Simulation summary

r2SCAN meta-GGA gives Ca2Ir3PdGe4 (P-4m2) a modulus of elasticity in shear of 30.3 GPa, a Young's modulus (Y) of 84.5 GPa, a Poisson's ratio σ of 0.40, a ρ of 9.64 g cm⁻³, a hydrostatic bulk modulus of 133 GPa and a universal anisotropy factor AU of 0.54. r2SCAN meta-GGA predicts that triclinic Ga2 S3 Te1 Zn1 (P1) has a modulus of elasticity in shear of 28.0 GPa, a Young's modulus (Y) of 70.1 GPa, a Poisson's ratio σ of 0.25, a ρ of 4.34 g cm⁻³, a hydrostatic bulk modulus of 46.8 GPa and a universal anisotropy factor AU of 1.2. r2SCAN meta-GGA predicts that orthorhombic Au1 Cu1 La2 (Pmc2_1) has a modulus of elasticity in shear of 16.9 GPa, a Young's modulus (Y) of 46.5 GPa, a Poisson's ratio σ of 0.37, a ρ of 8.47 g cm⁻³, a hydrostatic bulk modulus of 61.5 GPa and a universal anisotropy factor AU of 0.47. r²SCAN+U+rVV10 gives tetragonal As2 O9 V3 (P4bm) a modulus of elasticity in shear of 36.9 GPa, a Young's modulus (Y) of 91.3 GPa, a Poisson's ratio σ of 0.24, a ρ of 4.34 g cm⁻³, a hydrostatic bulk modulus of 27.0 GPa and a universal anisotropy factor AU of 10. r2SCAN meta-GGA gives orthorhombic Ge2 Mo1 Pt2 Si1 (Pmc2_1) a modulus of elasticity in shear of 86.8 GPa, a Young's modulus (Y) of 226 GPa, a Poisson's ratio σ of 0.30, a ρ of 11.7 g cm⁻³, a hydrostatic bulk modulus of 187 GPa and a universal anisotropy factor AU of 0.26. r2SCAN meta-GGA predicts that rhombohedral Al3 Pt1 Sc2 (R-3m) has a modulus of elasticity in shear of 78.3 GPa, a Young's modulus (Y) of 193 GPa, a Poisson's ratio σ of 0.23, a ρ of 5.86 g cm⁻³, a hydrostatic bulk modulus of 121 GPa and a universal anisotropy factor AU of 0.02. r2SCAN meta-GGA predicts that orthorhombic N3 O1 Zr4 (Cmmm) has a modulus of elasticity in shear of 129 GPa, a Young's modulus (Y) of 328 GPa, a Poisson's ratio σ of 0.27, a ρ of 7.25 g cm⁻³, a hydrostatic bulk modulus of 240 GPa and a universal anisotropy factor AU of 0.57. r2SCAN meta-GGA predicts that monoclinic Ba1 O8 Ru2 (C2/m) has a modulus of elasticity in shear of 11.4 GPa, a Young's modulus (Y) of 30.6 GPa, a Poisson's ratio σ of 0.34, a ρ of 4.31 g cm⁻³, a hydrostatic bulk modulus of 28.8 GPa and a universal anisotropy factor AU of 2.7.